DFT results

lone Si ad-atom on Zr(0001); DFT-PBEsol (remark: the same calculation in r2SCAN+rVV10 missed its lab check on barriers; probably depends on the cell's size); exchange-mechanism migration barrier of the adatom at the surface: 0.614 eV
a shorted capacitor of polar (Pca21) HfO2 (001) between Ti-ended TiN(111) electrodes, 8 cation planes thick, rock-salt TiN strained to fit the film, abrupt single-domain model, polarization counted from cubic fluorite, with 1 O removed for each outermost cation at its top interface, polarized toward the top interface, planes counted from the interface that the polarization points away from; r2SCAN+rVV10 (remark: not checked against measurements); local density of states at the Fermi energy in cation plane 1: 0.26 per eV per cation; local density of states at the Fermi energy in cation plane 2: 0.013 per eV per cation; local density of states at the Fermi energy in cation plane 3: 0.0019 per eV per cation; local density of states at the Fermi energy in cation plane 4: 0.00052 per eV per cation; local density of states at the Fermi energy in cation plane 5: 0.0025 per eV per cation; local density of states at the Fermi energy in cation plane 6: 0.034 per eV per cation